Co₃IrGe₃Sb₆Se₃ (R3) was studied in r2SCAN+rVV10, where its bulk modulus K equals 102 GPa.
Mn₅RhIr₄Pd (P4/nmm) was studied in DFT-r2SCAN, where its bulk modulus K equals 206 GPa.